Computed values

- Tm2SnTe (space group No. 166), temperature: 300: r²SCAN+rVV10 (remark: without scattering by electrons; metallic, and in good metals electrons carry most of the heat; the lattice part leaves out scattering by electrons, so may be too high) lattice thermal conductivity in its best direction at 300 K by the Boltzmann equation in r2SCAN 9.67 W/(m K), mean lattice thermal conductivity with one isotope of each element at 300 K by the Boltzmann equation in r2SCAN 9.73 W/(m K), lattice thermal conductivity along a at 300 K by the Boltzmann equation in r2SCAN 9.67 W/(m K), lattice thermal conductivity along b at 300 K by the Boltzmann equation in r2SCAN 9.67 W/(m K), lattice thermal conductivity along c at 300 K by the Boltzmann equation in r2SCAN 9.45 W/(m K)
- Sr2BeO3 (space group No. 15), temperature: 300: DFT-r2SCAN lattice thermal conductivity in its best direction at 300 K by the Boltzmann equation in r2SCAN 3.44 W/(m K), mean lattice thermal conductivity with one isotope of each element at 300 K by the Boltzmann equation in r2SCAN 2.63 W/(m K), share of the heat-carrying phonons' scattering that is by four-phonon collisions at 300 K by the Boltzmann equation in r2SCAN 8.6 %, free path beyond which half of the heat is carried at 300 K by the Boltzmann equation in r2SCAN 12.5 nm, lattice thermal conductivity along a at 300 K by the Boltzmann equation in r2SCAN 2.90 W/(m K), lattice thermal conductivity along b at 300 K by the Boltzmann equation in r2SCAN 2.26 W/(m K)
- Sr2MgUO6 (space group P21/c): DFT-r2SCAN lattice thermal conductivity in its best direction at 300 K by the Boltzmann equation in r2SCAN 3.66 W/(m K)
- chalcopyrite copper gallium telluride (space group No. 122), temperature: 300: DFT-r2SCAN lattice thermal conductivity in its best direction at 300 K by the Boltzmann equation in r2SCAN 11.87 W/(m K), mean lattice thermal conductivity with one isotope of each element at 300 K by the Boltzmann equation in r2SCAN 12.09 W/(m K), share of the heat-carrying phonons' scattering that is by four-phonon collisions at 300 K by the Boltzmann equation in r2SCAN 15.0 %, free path beyond which half of the heat is carried at 300 K by the Boltzmann equation in r2SCAN 172.0 nm, lattice thermal conductivity along a at 300 K by the Boltzmann equation in r2SCAN 11.87 W/(m K), lattice thermal conductivity along b at 300 K by the Boltzmann equation in r2SCAN 11.87 W/(m K); vs experiment: thermal conductivity = 0.064 W/(cm K) (chalcopyrite)
- Tb2SeS2 (space group No. 71): DFT-r2SCAN lattice thermal conductivity in its best direction at 300 K by the Boltzmann equation in r2SCAN 7.49 W/(m K)
- Mg4As2O9 (space group P-3c1): DFT-r2SCAN lattice thermal conductivity in its best direction at 300 K by the Boltzmann equation in r2SCAN 10.83 W/(m K)
- strontium orthogermanate (space group No. 14): DFT-r2SCAN lattice thermal conductivity in its best direction at 300 K by the Boltzmann equation in r2SCAN 2.48 W/(m K)
- Al4CO4 (space group Cmc21): DFT-r2SCAN lattice thermal conductivity in its best direction at 300 K by the Boltzmann equation in r2SCAN 59.76 W/(m K)
- CuZnAuSiTe4 (space group I-4): r²SCAN+rVV10 lattice thermal conductivity in its best direction at 300 K by the Boltzmann equation in r2SCAN 1.17 W/(m K)
- zinc-blende indium phosphide (space group No. 216): r²SCAN+rVV10 lattice thermal conductivity in its best direction at 300 K by the Boltzmann equation in r2SCAN 71.14 W/(m K)
- ordered MgSn0.5Si0.5N2 (space group No. 121): DFT-r2SCAN lattice thermal conductivity in its best direction at 300 K by the Boltzmann equation in r2SCAN 53.08 W/(m K)
- Cd3InAlO6 (space group No. 160): DFT-r2SCAN lattice thermal conductivity in its best direction at 300 K by the Boltzmann equation in r2SCAN 8.84 W/(m K)